Calculated properties

| compound | space group | system | theory | remark | core-level Ta 4f binding-energy shift (relative to Ta on Hf's site at charge +1) [eV] | initial-state part of the Ta 4f shift (relative to Ta on Hf's site at charge +1) [eV] | final-state (screening) part of the Ta 4f shift (relative to Ta on Hf's site at charge +1) [eV] |
|---|---|---|---|---|---|---|---|
| HfZrO4 (hafnium zirconate) | Pc | Ta_Hf-Si_Hf, polar orthorhombic phase, Hf and Zr in alternate (001) planes, charge +1, atom: Ta with 7 O at 1.91 to 2.29 Å, part of the defect | r2SCAN ΔSCF | such values missed their lab check, which had only other elements; the frozen core may make Ta's shifts 10 to 20% too large | -0.31 | -0.35 | 0.04 |